Calculated properties

We ran DFT (r2SCAN) on PdCu5 in Cmmm, no. 65 and found that its calculated bandgap energy is 0.00 eV. We ran hybrid DFT (HSE06) on SbP3O9 in C2221, no. 20 and found that its calculated bandgap energy is 6.02 eV. We ran hybrid DFT (HSE06) on RbNpI4 in P-1 and found that its calculated bandgap energy is 2.73 eV. We ran hybrid DFT (HSE06) on gamma-tin nitride and found that its calculated bandgap energy is 1.64 eV. In the lab, Sn3N4 (Fd-3m) shows a band gap of 1.55 eV (γ, spinel). When HgCdTe2 in P-4m2, no. 115 is calculated with hybrid DFT (HSE06), the calculated bandgap energy is 0.72 eV. We ran hybrid DFT (HSE06) on KMgCl3 (potassium magnesium chloride) in Pm-3m, no. 221 and found that its calculated bandgap energy is 5.83 eV. We ran hybrid DFT (HSE06) on eldfellite-type NaV(SO4)2 and found that its calculated bandgap energy is 3.21 eV. When RbLiZnTe2 in I-4m2 is calculated with hybrid DFT (HSE06), the calculated bandgap energy is 2.50 eV. We ran hybrid DFT (HSE06) on C12H8N2O4S in C2/c, no. 15 and found that its calculated bandgap energy is 2.62 eV. We ran DFT (r2SCAN) on TiTa2Ru in I4/mmm, no. 139 and found that its calculated bandgap energy is 0.00 eV. When ZrCo4Zn8 in I4/mmm, no. 139 is calculated with DFT (r2SCAN), the calculated bandgap energy is 0.00 eV. When CuAu2F6 in C2/c is calculated with hybrid DFT (HSE06), the calculated bandgap energy is 2.44 eV. When CsK4Pd3F12 in Im-3, no. 204 is calculated with DFT (r2SCAN), the calculated bandgap energy is 0.00 eV. When GdCrON in Pca21, no. 29 is calculated with DFT (r2SCAN), the calculated bandgap energy is 0.89 eV. We ran hybrid DFT (HSE06) on C6H8Cl2N2Pt in P2/c and found that its calculated bandgap energy is 2.93 eV. When RhVTe4 in P2/m, no. 10 is calculated with hybrid DFT (HSE06), the calculated bandgap energy is 0.00 eV.